Computed values

Within DFT (r2SCAN), PdRuGe (space group F-43m) is found to have a heat of formation of -0.16 eV atom⁻¹.
Within PET-OMAD-S (machine-learned potential), ZrIn3N4 (space group Pm-3m) is found to have a heat of formation of -0.27 eV atom⁻¹.
rocksalt magnesium telluride was studied in PBE+D3, where its heat of formation equals -0.85 eV atom⁻¹. In the lab, MgTe (phase not stated) shows a formation enthalpy of -50 kcal/mol (298 K).
HfZr3C4 (space group P4/mmm) was studied in PET-MAD-S 1.6 (machine-learned potential), where its heat of formation equals -1.07 eV atom⁻¹.